{"formula": "clean Ru(0001) surface", "case": "surface Ru atom (bonded to H and 9 Ru; level with the adsorbate-free surface's top heavy atom; one of 4 alike) beside reacted SiH3 (split into SiH (on Ru) and 2 × H (on Ru)), θ = 0.99 nm⁻²", "xc": "RPBE ΔSCF on r2SCAN+rVV10 geometries", "remark": "its lab check passed, but had no case like this; other products may be lower", "Ru 3d5/2 binding energy (referenced to the Fermi level, calibrated to one measured line) [eV]": 279.67, "Ru 3d5/2 CLS relative to the substrate component [eV]": -0.33}